## RbYGeO4 (Pnma)
r2SCAN+rVV10 results
ρ_calc: 4.09 g/cc
signed distance to the hull of all other phases (positive above): 77 meV per atom
cohesive energy of the solid: 5.53 eV/atom

## tetragonal NaLa(CN2)2 (I422, tetragonal)
QSGW with the vertex results
bandgap Eg (QSGW + vertex): 5.53 eV
vertex-corrected QSGW direct band gap: 5.74 eV

## tetragonal Tl2PdSnSe4 (I4/mcm, tetragonal)
r2SCAN results
net magnetization: 0.00 Bohr magnetons per atom

## Ba4O3 (R-3m)
rev-vdW-DF2 results
formation enthalpy: -2.30 eV/atom

## cubic SrLaAlTiO6 (F-43m, cubic), (2 1 1) facet
r2SCAN results
surface energy σ: 1.52 J/m²

## Sc3CSb (Pm-3m), (110) surface
r2SCAN+rVV10 results
vacuum work function: 2.87 eV

## trigonal AcO (P3m1, trigonal)
r2SCAN+rVV10 results
ρ_calc: 8.89 g/cc
cohesive energy of the solid: 6.34 eV/atom
DOS at EF: 0.154 per eV per atom

## orthorhombic CaAl2O4 (Pmmn, orthorhombic)
r2SCAN results
bulk modulus K: 156 GPa

## rhombohedral RaBi2Te4 (R-3m, rhombohedral)
HSE06 results
calculated smallest valence-to-conduction band separation at the same k-point: 0.87 eV
calculated band gap including spin-orbit coupling: 0.00 eV

## HgMn3O7 (P-1), (001) surface, on: cation
r2SCAN+U results
adsorption energy for H2O bound to a cationic metal or metalloid centre: -0.98 eV
adsorption energy for NH3 bound to a cationic metal or metalloid centre: -1.45 eV
cation-site adsorption energy of H2O relative to that of NH3: 0.46 eV

## tetragonal ZnAl2GeP4 (I-4, tetragonal)
r2SCAN results
volume: 20.2 Å³ per atom

## rhombohedral AuNb2S4 (R-3m, rhombohedral)
r2SCAN+rVV10 results
ρ_calc: 6.42 g/cc
signed distance to the hull of all other phases (positive above): -4 meV per atom
cohesive energy of the solid: 5.32 eV/atom
DOS at EF: 0.46 per eV per atom